Computed values

Ni3Cu3Sn2 (Pmm2), +1% uniaxial strain along [001] by MACE-MPA-0 (machine-learned potential) → volume 13.6 Å3/atom